Calculations on an N atom (in H4NSi; bonded to 2 H and Si; accepting an H bond from N) of the adsorbed product of the step N-SiH2I* + NH3 → N-SiH2(NH2)* + HI (earlier: SiH2I2 binds at N-H and loses I as HI) on β-Si3N4(0001) (6.0 NH2/nm², 6.0 NH/nm²) (at a coverage of 0.67/nm²) with HSE06 ΔSCF on r2SCAN+rVV10 geometries (remark: its lab check passed, but had no case like this; the product may have lower forms) yield a binding energy Eb of the nitrogen 1s level with respect to the vacuum level of the surface without adsorbates (calibrated to one measured line) of 403.24 eV and a N 1s CLS relative to the substrate component of 2.80 eV.